Simulation summary

1. barium and tantalum co-doped tetragonal-phase ZrO2 (P42/nmc), at 6.25% and 12.5% of cation sites, respectively, zero external stress, random alloy modelled by one Zr26Ta4Ba2O64 SQS: r2SCAN+rVV10 (remark: the tetragonal cell is distorted, and is tetragonal only on average) average dynamical charge of Ta, Born (transverse) 6.39 e, average dynamical charge of Zr, Born (transverse) 5.44 e, average dynamical charge of Ba, Born (transverse) 2.84 e, average dynamical charge of O, Born (transverse) -2.70 e